One impact of a neutral 50 eV Ar atom on rearranged form of amorphous SiO2 with F (incident along the normal, on a line that passes 0.81 Å from F at the top and 1.47 Å from Si 1.3 Å below the top, slab at 0 K) was studied in r²SCAN molecular dynamics (remark: one trajectory, not a mean; a learned potential made the glass), where its largest depth attained by Ar along the inward normal from the uppermost host atom (negative above it) equals 5.19 angstrom, its minimum over time of the distance from the projectile to the nearest F atom equals 1.45 angstrom, its minimum over time of the distance from the projectile to the nearest H atom equals 3.06 angstrom, its minimum over time of the distance from the projectile to the nearest O atom equals 1.85 angstrom and its minimum over time of the distance from the projectile to the nearest Si atom equals 1.75 angstrom.

One impact of a neutral 35 eV Ar atom on Mo(110) surface with θ_O = 0.5 ML in threefold hollow sites and (2×1) order (normal incidence, aimed 0.1 Å from the highest Mo atom, on a line passing 1.77 Å from an O 1.1 Å above the top and 1.78 Å from an O 1.1 Å above the top, slab at 0 K) was studied in r²SCAN molecular dynamics (remark: one trajectory, not a mean), where its largest depth attained by Ar along the inward normal from the uppermost host atom (negative above it) equals -1.34 angstrom, its minimum over time of the distance from the projectile to the nearest Mo atom equals 1.48 angstrom, its minimum over time of the distance from the projectile to the nearest O atom equals 2.00 angstrom, its largest recoil energy imparted to any one molybdenum atom of the target equals 18.48 eV and its largest recoil energy imparted to any one oxygen atom of the target equals 1.15 eV.

Within r²SCAN molecular dynamics, one impact of a neutral 25 eV Ar atom on Si(111), with one H on each top Si atom, after 5.2 exchanges per nm² of H for Cl (incident along the normal, aimed at a point 0.1 Å from the highest Si atom, on a line that passes 0.10 Å from H 1.5 Å above the top and 0.10 Å from Si at the top, slab at 0 K) (remark: one trajectory, not a mean) is found to have a largest depth attained by Ar along the inward normal from the uppermost host atom (negative above it) of 0.08 angstrom, a minimum over time of the distance from the projectile to the nearest Cl atom of 3.17 angstrom, a minimum over time of the distance from the projectile to the nearest H atom of 1.26 angstrom, a minimum over time of the distance from the projectile to the nearest Si atom of 1.94 angstrom, a largest recoil energy imparted to any one silicon atom of the target of 6.98 eV and a largest recoil energy imparted to any one chlorine atom of the target of 0.18 eV.

Within r²SCAN molecular dynamics, one impact of a neutral 15 eV Ar atom on Si$_{0.5}$Ge$_{0.5}$(100)-2×1 passivated with one chlorine atom per dimer atom (normal incidence, b(Cl) = 0.53 Å and b(Ge) = 1.22 Å, with Cl 2.0 Å above the top and Ge at it, T$_s$ = 0 K) (remark: one trajectory, not a mean) is found to have a largest depth attained by Ar along the inward normal from the uppermost host atom (negative above it) of -3.20 angstrom, a minimum over time of the distance from the projectile to the nearest Cl atom of 1.77 angstrom, a largest recoil energy imparted to any one silicon atom of the target of 0.82 eV, a largest recoil energy imparted to any one germanium atom of the target of 8.91 eV and a largest recoil energy imparted to any one chlorine atom of the target of 4.37 eV.

One impact of a neutral 25 eV Ar atom on initially bare monoclinic HfO2(-111), after adding 10.7 HF per nm² (impacting along the normal, with in-plane distances of 1.26 Å from H (0.3 Å below the surface top) and 1.79 Å from F (0.2 Å below the surface top), at 0 K) was studied in r²SCAN molecular dynamics (remark: one trajectory, not a mean), where its largest depth attained by Ar along the inward normal from the uppermost host atom (negative above it) equals 1.52 angstrom, its minimum over time of the distance from the projectile to the nearest F atom equals 1.69 angstrom, its minimum over time of the distance from the projectile to the nearest H atom equals 1.56 angstrom, its minimum over time of the distance from the projectile to the nearest Hf atom equals 2.27 angstrom and its minimum over time of the distance from the projectile to the nearest O atom equals 2.05 angstrom.

One impact of a neutral 35 eV Ar atom on adsorbate-free W(110) (perpendicular incidence, impact site 0.1 Å from the centre of the largest hollow among the top atoms, path missing one top W by 1.57 Å and another top W by 1.73 Å, slab temperature 0 K) was studied in r²SCAN molecular dynamics (remark: one trajectory, not a mean), where its largest depth attained by Ar along the inward normal from the uppermost host atom (negative above it) equals 0.51 angstrom, its minimum over time of the distance from the projectile to the nearest W atom equals 1.70 angstrom and its largest recoil energy imparted to any one tungsten atom of the target equals 6.70 eV.

One impact of a neutral 35 eV Ar atom on adsorbate-free Ru(0001) (at normal incidence, lateral offsets 0.77 Å from Ru at the top and 1.30 Å from Ru 2.0 Å down from the top, surface at 0 K) was studied in r²SCAN molecular dynamics (remark: one trajectory, not a mean), where its largest depth attained by Ar along the inward normal from the uppermost host atom (negative above it) equals -0.94 angstrom, its minimum over time of the distance from the projectile to the nearest Ru atom equals 1.47 angstrom and its largest recoil energy imparted to any one ruthenium atom of the target equals 13.04 eV.

One impact of a neutral 25 eV Ar atom on hydroxylated alpha-Al$_2$O$_3$(0001) (15.3 bridging OH/nm²) (normal incidence, aimed 0.1 Å from the highest Al atom, on a line passing 1.63 Å from an H 0.8 Å above the top and 1.67 Å from an H 0.8 Å above the top, slab at 0 K) was studied in r²SCAN molecular dynamics (remark: one trajectory, not a mean), where its largest depth attained by Ar along the inward normal from the uppermost host atom (negative above it) equals -0.47 angstrom, its minimum over time of the distance from the projectile to the nearest Al atom equals 1.64 angstrom, its minimum over time of the distance from the projectile to the nearest H atom equals 1.89 angstrom and its minimum over time of the distance from the projectile to the nearest O atom equals 1.93 angstrom.

Within RPBE molecular dynamics, one impact of a neutral 50 eV Ar atom on uncovered MgO(100) substrate (incident along the normal, aimed at a point 0.1 Å from the middle of the widest gap between the top atoms, on a line that passes 1.40 Å from O at the top and 1.45 Å from Mg at the top, slab at 0 K) (remark: not checked against measurements; one trajectory, not a mean) is found to have a largest depth attained by Ar along the inward normal from the uppermost host atom (negative above it) of 1.92 angstrom and a greatest recoil energy of any of the slab's atoms of 6.10 eV.